First-principles data

| Crystal | Space group | Theory | Result |
|---|---|---|---|
| lead lutetium oxide PbLu₂O₄ | Cmcm, #63 | HSE06 | calculated least direct gap 3.56 eV; density 10.07 g/cm³ |
| strontium magnesium iron hydride SrMg₂FeH₈ | P3̄m1, #164 | HSE06 | calculated least direct gap 3.98 eV |